Computed values

We ran HSE06 on neutral interstitial N in monoclinic V6C5 (#12) (33-atom cell, V-rich) (remark: doubtful: it includes the strain energy of another functional's geometry) and found that its formation energy E_f is 0.3 eV.
We ran MACE-MPA-0 (machine-learned potential) on a neutral Si monovacancy (site 1 of 2) in Ba2ZnSi3 (#69) (24-atom cell, from the pure elements) and found that its formation energy E_f is 1.5 eV.
We ran PET-MAD-S 1.6+D3(BJ) (machine-learned potential) on a neutral Se interstitial in ScSbSe2Te (#1) (40-atom cell, from the pure elements) and found that its formation energy E_f is 1.1 eV.
When a neutral O monovacancy (next to 3 Pt) in a sheet of MnPt3O8 (36-atom cell, from the pure elements) is calculated with r2SCAN (remark: not the ground state), the formation energy E_f is 2.0 eV.